DFT results

crystal & symmetry & system & method & calculated bandgap energy [eV] \\
\hline
ordered GeZr$_{0.5}$Ti$_{0.5}$O$_{3}$ & I4mm, no. 107 & at a pressure of 15 GPa & DFT-PBE & 1.44 \\